Calculated properties

At the r2SCAN+rVV10 level, mercurous fluoride (#139) (remark: doubtful) shows a lattice constant c of 11.02 Å and a mean distance to the nearest neighbour of 2.156 Å. Experiment gives it a = 3.673, c = 10.884 Å.
According to r2SCAN meta-GGA, La₂NiP₂ (#139) (+1.5% equibiaxial strain in (100)) has a lattice constant c of 14.16 Å, a density of 5.208 g/cm³, a mean distance to the nearest neighbour of 2.444 Å, a shortest distance from La to its first shell of neighbours of 2.896 Å, a longest distance from La to its first shell of neighbours of 2.997 Å and a strain normal to the (100) plane of -0.803 %.
At the HSE06 hybrid DFT level, CsRb₂AsF₆ (#146) (remark: doubtful: two programs disagree under PBEsol) shows a lattice constant c of 16.20 Å.
According to r2SCAN meta-GGA, CaCuGa2Si (Imm2) (remark: doubtful: two programs disagree under PBEsol) has a lattice constant c of 10.54 Å and a mean distance to the nearest neighbour of 2.582 Å.